At the LAK on r2SCAN geometries level, an In atom (bonded to 6 O at 2.08 to 2.56 Å) in amorphous In-Zn mixed oxide with a molar In-to-Zn ratio of 2:1 (non-defective cell, melt-quench realization 1) (remark: such values missed their lab check, which had only other elements; a learned potential made the glass; the sign means little, as η is near 1) shows a quadrupole coupling C_Q of ¹¹⁵In of 210 MHz. At the LAK on r2SCAN geometries level, an In atom (bonded to 6 O; 2.64 Å from the defect) at interstitial H (charge -1; as H on metal; nearest metals In at 1.9 Å, In at 1.9 Å, In at 2.6 Å, In at 2.6 Å and In at 3.8 Å) in non-crystalline In2O3 (remark: such values missed their lab check, which had only other elements; a learned potential made the glass; usually not the lowest form at this charge) shows a quadrupole coupling C_Q of ¹¹⁵In of 225 MHz.